Simulation summary

CoPt3Ni2V3 (Imm2) by PBEsol -> atomic volume 13 Å3/atom
Ca-Sc-Zn compound CaSc2Zn6 (P6/mmm) by optB88-vdW -> atomic volume 18 Å3/atom
sodium iridium fluoride (Na2IrF6) (P-31m), +1% biaxial strain in the (0001) plane by HSE06 -> atomic volume 14 Å3/atom
MgZrN2 (P3m1) by PET-MAD-S 1.6 (machine-learned potential) -> atomic volume 13 Å3/atom